First-principles data

r2SCAN+rVV10 with HSE06 band edges gives a S vacancy defect in Sb2S3 (P-1) (atomic position 2i: 0.28, 0.43, 0.61) (remark: further charges may be stable; From another starting structure this defect rearranged the whole cell, so a lower form exists, its energies are upper limits, and its levels may be wrong) a number of singly occupied orbitals in the +2 charge state of 0.00, a number of singly occupied orbitals in the 0 charge state of 0.00, a number of singly occupied orbitals in the -1 charge state of 1 and a number of singly occupied orbitals in the -2 charge state of 0.00.
r2SCAN with HSE06 band edges gives Li on Sr's site in Sr4Ta2O9 (P63/m) (site 4f at 1/3 2/3 0.14, in the growth that favours it most) (remark: further charges may be stable) a formation energy with the Fermi level at midgap of 0.68 eV.